Formula	System	Functional	Remark	Result
gas-phase reaction Ru(cyclo[CHCHCHCHN])(EtCp) + SiH(NH2)3 → RuH(cyclo[CHCHCHCHN]) + Si(NH2)3(cyclo[C(CH2CH3)CHCHCHCH])	second reactant: a molecular model of a hydride on nitride; surface modeled: silicon nitride	r2SCAN-D4//ωB97X-D3(BJ)	not checked against measurements	reaction enthalpy at 298 K 344.1 kJ/mol
free-standing ZrO₂(111) (cubic P-43m parent phase, thickness of 5 cation layers)	exchange of one O for 2 F on both faces, 2 per face per 45 Å² cell	LDA on r2SCAN+rVV10 geometries	not checked against measurements	energy of the crystal that it was cut from relative to the bulk monoclinic (P21/c) phase 65.1 meV per cation
an isolated pair of neutral N and Ne atoms	lowest electronic state found, relative to the separate atoms	scalar-relativistic r2SCAN	not checked against measurements	interaction energy (0.07 Å apart) 9168.7 eV; interaction energy (0.1 Å apart) 5466.2 eV; interaction energy (0.125 Å apart) 3836.0 eV; interaction energy (0.15 Å apart) 2817.6 eV; interaction energy (0.2 Å apart) 1684.4 eV; interaction energy (0.25 Å apart) 1112.9 eV
clean W(110) surface	reaction Mo(CO)6 → Mo(CO)5* + CO*, 1.13 nm² supercell	optB88-vdW//r2SCAN+rVV10	not checked against measurements	reaction energy (from the separated reactants to the adsorbed products, with the surface annealed) -5.06 eV
MgSiO₃ in non-crystalline form	reaction Si-O + NH3 → Si-NH2 + H-O of one molecule with one Si-O bond, at one 1.56 Å bond picked for a low transition state and for a low product, with the attacked Si bonded to 4 O, and the leaving O to 1 Si and 1 Mg at an angle of 135° to the bond, before the molecule comes	r2SCAN+rVV10	a learned potential made the glass	Bader charge of the attacked Si 3.21 e; Bader charge of the leaving O -1.60 e
an isolated pair of neutral Mn and Xe atoms	lowest electronic state found	scalar-relativistic r2SCAN	-	highest occupied orbital energy (0.7 Å apart) -5.11 eV; highest occupied orbital energy (0.8 Å apart) -4.46 eV; highest occupied orbital energy (0.9 Å apart) -4.64 eV; highest occupied orbital energy (1 Å apart) -5.32 eV; highest occupied orbital energy (1.1 Å apart) -4.57 eV; highest occupied orbital energy (1.2 Å apart) -4.56 eV
amorphous InGaZnO₄ quenched at 270 K/ps	O atom (bonded to 2 In, 1 Ga and 1 Zn; 2.93 Å from the defect) at an O vacancy holding one H (charge -1; as H on metal; the missing O was bonded to 2 In and 2 Zn; nearest metals Zn at 1.8 Å, In at 2.1 Å, Zn at 2.1 Å, In at 2.4 Å and Ga at 3.3 Å)	DFT-r2SCAN	not checked against measurements; a learned potential made the glass; it may ionize in a larger cell; metals trap two of the electrons, and in HSE06 such forms are almost never as stable as charge +1; without the cell's charged background, about 0.2 eV higher per unit of positive charge; with the core hole its sign may differ	initial-state O 1s binding-energy shift (relative to its element's mean in the defect-free film) -0.04 eV; initial-state O 1s binding-energy shift (relative to the same atom without the defect) 0.07 eV
a-Al₂O₃ (7.2 OH/nm²)	reaction O-H* + MoO2Cl2 → O-MoO2Cl* + HCl at a full inhibitor layer of 2,2,6,6-tetramethyl-3,5-heptanedione (enol) (bound by Hthd + OH* → C11H19O2* + H2O; 1.8 per nm²), less one molecule per cell,, 1.11 nm² surface unit cell, gas-phase pressure of 10 Pa	transition-state theory on r2SCAN+rVV10	not checked against measurements; one patch of a glass that a learned potential made; the slab has a lower form; with estimated vibrations	log10 of the rate constant of desorption of the gaseous product in s⁻¹ (400 °C) 12.3; log10 of the reaction probability per collision (400 °C) 0.0
wurtzite-structure GaN containing 16.7 at.% beryllium and 16.7 at.% tin relative to total cations	fully relaxed, single Ga₃₂Be₈Sn₈N₄₈ SQS	DFT-HSE06	this method missed its lab check	calculated band gap (counting any defect levels) 2.33 eV
amorphous multicomponent oxide with In, Ga and Zn cations in a mole ratio of 4:2:3	O atom (bonded to 2 In and 1 Ga; 3.48 Å from the defect) at interstitial H (charge +1; as a hydroxyl; nearest metals Zn at 2.5 Å, In at 2.6 Å, In at 2.9 Å, In at 3.1 Å and Ga at 3.2 Å)	HSE06 on r2SCAN geometries	such values missed their lab check; a learned potential made the glass	quadrupole coupling C_Q of ¹⁷O -3.64 MHz
OH⁻-induced cleavage in water of the Ge–Si bond in a Ge(OSiH₃)(SiH₃)₂-SiH₃ cluster representing SiGe below its native oxide layer	3 additional explicit water molecules, 1 M etchant, associative mechanism	ωB97M-V/SMD//B3LYP-D4	this method missed its lab check	Gibbs energy of the reactant complex relative to the separated reactants (25 °C) 31.5 kJ/mol; Gibbs energy of the first intermediate relative to the separated reactants (adduct, 25 °C) 12.6 kJ/mol; Gibbs energy of the second intermediate relative to the separated reactants (with the bond broken and a new group on the center, 25 °C) 84.6 kJ/mol; Gibbs energy of the third transition state relative to the separated reactants (H transfer, 25 °C) 89.8 kJ/mol; Gibbs energy of the product complex relative to the separated reactants (25 °C) -8.6 kJ/mol
gaseous OsO3	-	ωB97M-V//PBE0-D3(BJ)	-	ground-state spin multiplicity 1
a-TiO₂ (4.1 OH/nm²)	reaction O-H* + MoO2Cl2 → O-MoO2Cl* + HCl at a full inhibitor layer of acetylacetone (enol) (bound by Hacac + OH* → C5H7O2* + H2O; 2.0 per nm²), less one molecule per cell,, 1.46 nm² surface unit cell, gas-phase pressure of 10 Pa	transition-state theory on r2SCAN+rVV10	not checked against measurements; from a constrained structure, not a true saddle; one patch of a glass that a learned potential made; with estimated vibrations	Arrhenius activation energy of the reaction from the adsorbed state (400 °C) 0.74 eV; log10 of the prefactor of the reaction from the adsorbed state in s⁻¹ (400 °C) 12.5; log10 of the rate constant of the reaction from the adsorbed state in s⁻¹ (400 °C) 7.0; log10 of the reaction probability per collision (400 °C) -1.8
pristine NiAl(110)	F atom (bonded to C; one of 2 alike) of intact adsorbed CF2, adsorption density 1.08 nm⁻²	PBEsol ΔSCF on r2SCAN+rVV10 geometries	its lab check passed, but had no case like this; at best metastable, as a reacted form is lower	core-level F 1s binding energy (from the Fermi level, calibrated to one measured line) 686.84 eV
zinc-blende GaAs	Pt_{Ga}, net charge -1 per defect, number density 1 x 10^20/cm^3, scattering by free charge carriers excluded	r2SCAN + T-matrix and Boltzmann transport	this method missed its lab check on dopants that give free carriers; the defect's scattering is probably a little low; rough, as its electronic state depends on the k-points; sensitive to a small gap between the defect's levels	reduction of the lattice thermal conductivity at 300 K 57 %; added thermal resistivity at 300 K 31 m K/kW
the reaction CH3CC* → CH2CC* + H* on Al-terminated RuAl(100)	-	rev-vdW-DF2	-	C-H distance in the transition state (breaking bond) 1.70 Å; magnitude of the transition state's imaginary frequency (rigid slab) 1165 cm-1; net Bader charge on the adsorbate in the transition state -2.68 e; zero-point correction to the forward barrier -0.15 eV